DFT results

Q: What does DFT (PBEsol) give for a (110) thin film of ScAg₈Zn₂ (~8 Å thick, indexed on the ordered crystal's axes)?
A: The theoretical E_gap is 0.00 eV.

Q: What does DFT (LDA) give for a neutral interstitial Cu atom in Cd₇HgS₇Se [R3m, no. 160] (48-atom supercell, elemental reference states) (remark: doubtful: it includes the strain energy of another functional's geometry)?
A: The defect formation energy is 1.24 eV.